Calculated properties

[OFR2] PtNiCuAl2 in Cm, monoclinic: density of states within about 0.4 eV of the Fermi level = 0.454 states/eV per atom
[LDA] D022 niobium trialuminide: density of states within about 0.4 eV of the Fermi level = 0.181 states/eV per atom
[r2SCAN+rVV10+SOC] FeGa2Si in P63/mmc, hexagonal, ε_biax = -2.4% in the (0001) plane: density of states within about 0.2 eV of the Fermi level = 0.366 states/eV per atom, energy relative to the unstrained cell = 20.29 meV/atom, mean in-plane stress, positive in tension = -10.71 GPa
[HSE] TiV2CN2 in P3m1, trigonal, with the lattice vectors of TiW2CN2: calculated band gap = 0.00 eV
[r²SCAN] Ir5Ru3 in P4/mmm, tetragonal (remark: without LO-TO splitting): highest zone-center phonon = 240 cm-1
[GGA-PBEsol] PrMn2SiGe in Cmcm, orthorhombic: density of states within about 0.2 eV of the Fermi level = 1.436 states/eV per atom, spin polarisation near the Fermi level = 62.85 %, largest spin moment on one atom = 1.780 μB
[GGA-PBEsol] Li2BaBiP in I4mm, tetragonal: volume = 23.5 Å³/atom
[PET-OMat-S (machine-learned potential)] Au2InSnSb2 in R3m, rhombohedral: elastic constant C44 = 7.02 GPa, Poisson's ratio (Hill average) = 0.471, longitudinal speed of sound in a polycrystal = 2.744 km/s, transverse speed of sound in a polycrystal = 0.642 km/s, elastic Debye temperature = 73.50 K